{"compound": "HfSiO4", "space_group": "I-4m2", "method": "DFT-r2SCAN", "lowest zone-center optical phonon frequency (negative if imaginary) [cm-1]": 126.9}